| Compound | Space group | Method | Result |
|---|---|---|---|
| Sc2Ti2CSb2 | I4/mmm | r2SCAN meta-GGA | number of electrons in occupied 3d states per Sc atom 2.0; occupied Sc 3d band centre relative to EF -2.31 eV; number of electrons in occupied 3d states per Ti atom 2.9; occupied Ti 3d band centre relative to EF -2.32 eV; number of electrons in occupied 2p states per C atom 3.4; occupied C 2p band centre relative to EF -3.65 eV |
| YAu2Al4Si | P4/nmm | r2SCAN meta-GGA | number of electrons in occupied 4d states per Y atom 2.1; occupied Y 4d band centre relative to EF -2.89 eV; number of electrons in occupied 5d states per Au atom 9.5; occupied Au 5d band centre relative to EF -6.53 eV; number of electrons in occupied 3p states per Al atom 2.2; occupied Al 3p band centre relative to EF -4.28 eV |